| Formula | Case | Theory | Remark | Result |
|---|---|---|---|---|
| S on O's site near the interface of amorphous Al2O3 on monolayer MoS2 | site in the amorphous Al2O3 film, 1.0 Å off interface 1, CN = 3 (Al) | HSE06+D3(BJ) | one site in one model | net spin magnetic moment in charge state 0 0.00 μ_B; shortest bond length of the S atom, to Al, charge state 0 2.226 angstrom; IAO charge of the S atom, charge state 0 -0.50 e |
| regular Si atom (as a self-trapping site) near the interface of monoclinic HfO2(001) on amorphous SiO2 | site in the amorphous SiO2 film, 0.6 Å off interface 1, CN = 4 (O) | HSE06 hybrid DFT | one site in one model; the carrier is trapped on other atoms nearby | net spin magnetic moment in charge state -1 1 μ_B; largest atomic Hirshfeld spin population, on Hf, charge state -1 0.44 μ_B |
| C on S's site in free-standing monolayer 2H-MoS2 | - | HSE06 hybrid DFT | such sites, shapes and spins missed their lab check | total magnetic moment (spin only) in charge state +1 1 μ_B; d_min(C–Mo) in charge state +1 1.97 angstrom; QB(C) at q = +1 -0.86 e; total magnetic moment (spin only) in charge state 0 0.0 μ_B; d_min(C–Mo) in charge state 0 2.00 angstrom; QB(C) at q = 0 -0.86 e |
| Ge vacancy near the pseudomorphic Si0.75Ge0.25/Si(001) interface | in the Si0.75Ge0.25, 4.9 Å away from interface 1, site bonded to 1 germanium and 3 silicon atoms | HSE06 hybrid DFT | one site in one model | net spin magnetic moment in charge state -2 0.00 μ_B; minimum Si–Si distance across the vacancy (q = -2) 2.67 angstrom |
| a-HfO2/a-InGaZn4O7 interface with a nearby oxygen vacancy | 6.6 Å from interface 2 in a-InGaZn4O7, coordinated by 1 Ga, 1 In and 2 Zn | HSE06 hybrid DFT | one site in one model | net spin magnetic moment in charge state 0 0.00 μ_B; minimum cross-vacancy Ga-Zn distance, q = 0 2.70 angstrom |
| normal Si-Si bond near the interface between SiO2 and Si0.75Ge0.25(001) strained to the Si lattice constant | in the Si0.75Ge0.25, 1.6 Å away from interface 1, site bonded to 1 oxygen and 3 silicon atoms | HSE06 hybrid DFT | one site in one model | net spin magnetic moment in charge state +2 0.00 μ_B; minimum Si–Si distance across the vacancy (q = +2) 3.20 angstrom |
| Se vacancy in freestanding monolayer 2H-MoSe2 | - | HSE06 hybrid DFT | may be a broken-symmetry spin state; such sites, shapes and spins missed their lab check | total magnetic moment (spin only) in charge state -1 1 μ_B |
| Si dangling bond backed by two C and one N near the nitrided SiO2/4H-SiC(11-20) interface | 0.7 Å deep in the 4H-SiC, measured from interface 2 | HSE06 hybrid DFT | one site in one model | net spin magnetic moment in charge state -1 0.00 μ_B; shortest bond length of the Si atom, to N, charge state -1 1.888 angstrom; IAO charge of the Si atom, charge state -1 0.38 e |